DFT results

When CaSc$_{2}$TiO$_{6}$ (R$\bar{3}$) is calculated with PBEsol, the bulk modulus K is 113 GPa.
We ran PBEsol on LaSc$_{2}$O$_{4}$I (P4/mmm) and found that its theoretical bandgap energy is 1.6 eV.
When CsCl-type AuZn is calculated with HSE06 (remark: without LO-TO splitting), the highest optical phonon frequency at Γ is 137 cm-1.
When MgBe3C8 (Immm) is calculated with LDA (remark: doubtful: it includes the strain energy of another functional's geometry), the mixing enthalpy with respect to P42/mnm MgC$_{2}$ and P42/mnm BeC$_{2}$ is 56.56 meV/atom.